{"compound": "Ba2Y2O5", "space_group": "C2/m, No. 12", "system": "(010) surface plane, 8.5 Å thin film", "method": "DFT-LDA", "remark": "doubtful: it includes the strain energy of another functional's geometry", "surface energy γ [J m-2]": 0.99}
{"compound": "ZnSn2", "space_group": "Fm-3m, No. 225", "system": "neutral hydrogen at an interstitial site, supercell size: 24 atoms, chemical potential limit: Sn-rich", "method": "hybrid DFT (HSE06)", "remark": "doubtful: it includes the strain energy of another functional's geometry", "E_f [eV]": 1.20}
{"compound": "In4PAsBiSb", "space_group": "Pm, No. 6", "method": "optPBE-vdW", "B_0 [GPa]": 40}
{"compound": "CaLa2Cu2Al7", "space_group": "C2/m, No. 12", "system": "neutral antisite calcium on the lanthanum sublattice, 36-atom cell, μ_i = μ_i(pure element)", "method": "r2SCAN+rVV10", "E_f [eV]": 0.55}
{"compound": "Sr2Ag4ZnSn3", "space_group": "P-4m2, No. 115", "method": "DFT (PBEsol)", "density of states N(E) averaged over approximately E_F ± 0.4 eV [states/eV per atom]": 0.447}
{"compound": "TcBr3", "space_group": "Pmmn", "system": "neutral Tc vacancy, 32-atom cell", "method": "hybrid DFT (HSE06)", "remark": "doubtful: the run may have ended in a false, metastable or unconverged electronic or spin state", "density of states N(E) averaged over approximately E_F ± 0.4 eV [states/eV per atom]": 0.564}
{"compound": "ordered Sc0.5Al0.5N", "space_group": "P4mm, No. 99", "system": "neutral aluminum vacancy (site 2 of 3), calculated in a cell of 48 atoms", "method": "DFT (r2SCAN)", "remark": "doubtful: the moment doesn't fit the electron count, so bands are partly filled on this k-mesh", "theoretical largest eigenvalue gap in the neighborhood of the Fermi level [eV]": 0.621, "theoretical gap between the highest occupied and lowest unoccupied levels [eV]": 0.000}
{"compound": "ZrPt5Zn4", "space_group": "P4/mmm", "method": "hybrid DFT (HSE06)", "remark": "doubtful: it includes the strain energy of another functional's geometry", "E_f [eV per atom]": -0.79}
{"compound": "corundum-type Ti2O3", "system": "yttrium on the titanium site, 1 of 16 replaced", "method": "SCAN+rVV10", "remark": "doubtful: it includes the strain energy of another functional's geometry", "substitutional energy [eV]": -0.58}
{"compound": "SrYIr4", "space_group": "F-43m, No. 216", "system": "sodium on the strontium site, 1 of 4 replaced", "method": "DFT (r2SCAN)", "cell parameter a [Å]": 7.581, "average bond length at the dopant site (16 nearest neighbors) [Å]": 3.086, "relative change in volume per atom [%]": -1.254}
{"compound": "Sc2NiIn2Sn4", "space_group": "Cmmm, No. 65", "system": "(100) surface plane, 6.3 Å thin film", "method": "hybrid DFT (HSE06)", "work function φ [eV]": 4.11}
{"compound": "CsBr2", "space_group": "I4/mmm, No. 139", "system": "(110) surface plane, 10.3 Å thin film", "method": "DFT (r2SCAN)", "VBM depth below vacuum [eV]": 5.82}